| formula | symmetry | functional | result |
|---|---|---|---|
| ordered W0.5Mo0.5Si1.75Ge0.25 | I4mm | r²SCAN+SOC | DOS within ~0.4 eV of E_F 0.108 states/eV per atom |
| Sc2ZrInN | P4/mmm | r²SCAN+rVV10 | DOS within ~0.4 eV of E_F 0.517 states/eV per atom |
| Ti2Au2In3Ga | Fmmm | GGA-PBEsol | DOS within ~0.4 eV of E_F 0.530 states/eV per atom; arithmetic mean of the Voigt and Reuss shear moduli 47.43 GPa; isotropic Young's modulus in the Voigt–Reuss–Hill (VRH) scheme 125.2 GPa; maximum zone-centre vibrational frequency of the computational cell 248.5 cm-1; mixing energy relative to TiAuIn2 and TiAuGa2 in the P4/mmm structure 25.39 meV/atom; VRH Poisson's ratio 0.320 |
| PdAu4In | P-1 | LDA (VWN) | DOS within ~0.4 eV of E_F 0.335 states/eV per atom |
| TaCo2B2 | Fmmm | r2SCAN meta-GGA | DOS within ~0.4 eV of E_F 0.501 states/eV per atom; maximum zone-centre vibrational frequency of the computational cell 667.9 cm-1 |
| Ir6Zn3AlGa2 | Immm | optB88-vdW | DOS within ~0.4 eV of E_F 0.291 states/eV per atom |
| Zr2S | Cmcm | HSE06 hybrid DFT | DOS within ~0.4 eV of E_F 0.347 states/eV per atom |
| NbTeS4 | C2/m | TASK | DOS within ~0.4 eV of E_F 0.481 states/eV per atom |
| Al5N2Sb2P | Cm | HSE06 hybrid DFT | DOS within ~0.4 eV of E_F 0.125 states/eV per atom |
| PdIn | R-3m | MS-B86bl | DOS within ~0.4 eV of E_F 0.339 states/eV per atom |
| MoZr2N | C2/m | r2SCAN meta-GGA | DOS within ~0.4 eV of E_F 0.677 states/eV per atom |
| BaSr2Ca2Mg | I-4m2 | r²SCAN+SOC | DOS within ~0.4 eV of E_F 1.166 states/eV per atom |
| TiMo2GaC2 | P63/mmc | GGA-PBEsol | DOS within ~0.4 eV of E_F 0.433 states/eV per atom; arithmetic mean of the Voigt and Reuss shear moduli 141.6 GPa; isotropic Young's modulus in the Voigt–Reuss–Hill (VRH) scheme 355.4 GPa; stiffness matrix element C11 418.3 GPa; stiffness matrix element C12 155.8 GPa; stiffness matrix element C13 157.8 GPa |
| Cr4In | P-1 | r2SCAN meta-GGA | DOS within ~0.4 eV of E_F 0.726 states/eV per atom; maximum zone-centre vibrational frequency of the computational cell 317.7 cm-1 |
| Ti10CdIn | C2/m | HSE12 | DOS within ~0.4 eV of E_F 0.605 states/eV per atom |
| Sn5GeSi3C3 | Cm | r2SCAN meta-GGA | DOS within ~0.4 eV of E_F 0.089 states/eV per atom; maximum zone-centre vibrational frequency of the computational cell 575.8 cm-1; mixing energy relative to Ge2SiC and Sn2SiC in the R3m structure -44.48 meV/atom |
| Mg2RuInGa2 | C2/m | r2SCAN meta-GGA | DOS within ~0.4 eV of E_F 0.394 states/eV per atom; maximum zone-centre vibrational frequency of the computational cell 292.8 cm-1 |
| Sc2AsSe | C2/m | HSE03 | DOS within ~0.4 eV of E_F 0.368 states/eV per atom |
| Y6In2GaP3 | C2/m | r²SCAN+SOC | DOS within ~0.4 eV of E_F 0.440 states/eV per atom |
| V3Al | P4/mmm | r²SCAN+rVV10 | DOS within ~0.4 eV of E_F 0.793 states/eV per atom |
| MgCd2Ti3Ru3Ir3 | Imm2 | optB88-vdW | DOS within ~0.4 eV of E_F 0.780 states/eV per atom |
| B2Al4N3As3 | P3m1 | r2SCAN meta-GGA | DOS within ~0.4 eV of E_F 0.181 states/eV per atom |
| Al3Rh3NiPd2Zn3 | Imm2 | AM05 | DOS within ~0.4 eV of E_F 0.387 states/eV per atom |
| Ga5Al3N7As | P3m1 | DFT-LDA | DOS within ~0.4 eV of E_F 0.120 states/eV per atom |